According to SevenNet-0 (machine-learned potential), GeSc₂Te₄ (space group Cccm, orthorhombic) has a bulk modulus of 39 GPa.
According to MACE-MPA-0 (machine-learned potential), TiCoAgAl (space group P4mm) has a bulk modulus of 124 GPa.
According to PBEsol, Sc₂GaAlSe₆ (space group R3, rhombohedral) has a bulk modulus of 52 GPa.
At the PET-MAD-S 1.6 (machine-learned potential) level, Al₃PAsSb (space group Imm2, orthorhombic) (using the Ga₃PAsSb cell parameters) shows a bulk modulus of 68 GPa.
According to PET-MAD-S 1.6+D3(BJ) (machine-learned potential), zinc-blende tin carbide has a bulk modulus of 138 GPa.
According to r2SCAN+rVV10, In2SeS (space group P-3m1) has a bulk modulus of 30 GPa.
According to PBE, ordered Si₀.₅Ge₀.₅ (space group P6₃mc, hexagonal) (using the SiSn cell parameters) has a bulk modulus of 17 GPa.
According to MACE-MPA-0 (machine-learned potential), ZrTa₂C₂Si (space group P-3m1, trigonal) has a bulk modulus of 199 GPa.
According to PET-OMat-S+D3(BJ) (machine-learned potential), Sr2CP2Cl2 (space group C2/m) has a bulk modulus of 33 GPa.
According to LDA, NiSi2 (space group Fm-3m) has a bulk modulus of 167 GPa.
According to PBEsol, TiCoPtAl (space group P4mm, tetragonal) has a bulk modulus of 197 GPa.
At the SevenNet-0 (machine-learned potential) level, ordered GaP₀.₈As₀.₂ (space group I-4m2, tetragonal) shows a bulk modulus of 70 GPa.
At the GFN1-xTB (tight binding) level, GeSi4C5 (space group P3m1) shows a bulk modulus of 197 GPa.
At the PET-OMat-S (machine-learned potential) level, BeMg₃Hg₃S₇ (space group R3m, rhombohedral) shows a bulk modulus of 55 GPa.
At the PBE level, W₃Re (space group P2/m, monoclinic) shows a bulk modulus of 317 GPa.
At the MACE-MPA-0 (machine-learned potential) level, PbGeSSe (space group R3m, rhombohedral) shows a bulk modulus of 30 GPa.
According to MACE-MPA-0 (machine-learned potential), magnesium chloride (space group I-42d, tetragonal) has a bulk modulus of 6 GPa.
At the SevenNet-0 (machine-learned potential) level, Pt₃NiSi₄ (space group Cmc2₁, orthorhombic) shows a bulk modulus of 166 GPa.
At the MACE-MPA-0 (machine-learned potential) level, MgCuGaAl₃O₈ (space group R3m, rhombohedral) shows a bulk modulus of 172 GPa.
According to Vashishta (force field), wurtzite InP (space group P63mc) has a bulk modulus of 68 GPa. Experimentally, InP (cubic, F-43m) has a bulk modulus of 71 GPa.
At the MACE-MPA-0 (machine-learned potential) level, Zn6SeTe5 (space group P3m1) shows a bulk modulus of 47 GPa.
At the PBEsol level, ordered Sn₀.₁₂₅Si₀.₈₇₅ (space group P-4m2, tetragonal) (using the GeSi₇ cell parameters) shows a bulk modulus of 107 GPa.
At the SevenNet-0 (machine-learned potential) level, Ta₅C₆ (space group P6₃/mcm, hexagonal) shows a bulk modulus of 256 GPa.
At the PBEsol level, BaGa₂ (space group P4/nmm, tetragonal) shows a bulk modulus of 30 GPa.